Computed values

## Ca-Mg-Ni compound CaMg8Ni4 (I4/mmm, no. 139), (100) face, without spin polarization
r²SCAN results
vacuum work function: 3.05 eV

## Li-Ce-Bi compound Li3CeBi2 (P-3m1, no. 164)
r²SCAN+rVV10 results
calculated density: 6.72 g/cm3
E_compound − E_competing phases: -36 meV atom⁻¹
E_coh per atom: 3.21 eV atom⁻¹

## lanthanum palladium antimonide LaPdSb2 (P4/nmm, no. 129), (112) face
r²SCAN+rVV10 results
vacuum work function: 4.04 eV

## lithium palladium oxide Li2PdO3 (C2/m, no. 12), (131) face
r²SCAN results
surface energy: 1.30 J/m²

## sodium gadolinium copper phosphide NaGdCu2P2 (P-3m1, no. 164), (0001) face, slab: large
the study of adsorption in HSE06+D4 (starting from r²SCAN's structures) results
ΔE_ads of S (HSE06-D4): -0.75 eV

## ordered CuInTe1.5S0.5 (C2, no. 5)
the study of doping limits (r²SCAN, against HSE06's band edges) results
E_C − E_F at the n-type doping limit: 0.09 eV
p-type doping limit above the VBM: -0.25 eV

## neodymium magnesium tin oxide Nd2MgSnO6 (P2_1/c, no. 14), ion: H, by: interstitial, directions: 3
a learned potential (on structures that it relaxed and DFT didn't) results
MLIP hydrogen interstitial migration energy for three-dimensional diffusion: 0.60 eV

## Sb(N3)3 (R-3, no. 148), (0001) face
r²SCAN+rVV10 results
ionization potential: 7.06 eV

## chalcopyrite CuBS2
GGA-PBEsol results
total magnetic moment per atom: 0.00 μB per atom

## beta-CdP2
derived from a search for surface states (r²SCAN) results
surface band gap as a percentage of the bulk gap at the semi-local level: 100 %

## barium iron tantalum oxide Ba3FeTa2O9 (P-3m1, no. 164), (01-12) face
r²SCAN results
surface energy: 0.99 J/m²

## zinc molybdenum oxide Zn3Mo2O9 (P2_1/m, no. 11)
HSE results
high-frequency dielectric constant ε_∞: 3.16
lowest zone-centre optical mode frequency: 22 cm⁻¹
maximum phonon frequency ω_max at Γ (with NAC): 1042 cm⁻¹

## Zn3Mn9O16 (P-4m2)
r²SCAN results
calculated density: 5.18 g/cm3
E_compound − E_competing phases: 1 meV atom⁻¹
E_coh per atom: 4.83 eV atom⁻¹

## magnesium thallium germanide Mg31TlGe16 (I-43m, no. 217)
r²SCAN results
mean atomic volume: 21.7 Å3/atom

## titanium aluminum antimonide Ti7Al24Sb (P4/mmm, no. 123)
r²SCAN results
mean atomic volume: 16.1 Å3/atom

## Mn-Ga-Al compound Mn5Ga2Al (I4/mmm, no. 139)
r²SCAN results
equilibrium crystal shape (ECS) elongation: 1.06
equilibrium crystal shape (ECS) flatness: 1
surface energy weighted by Wulff facet area fractions: 1.40 J/m²
5 nm particle formation energy: -0.037 eV atom⁻¹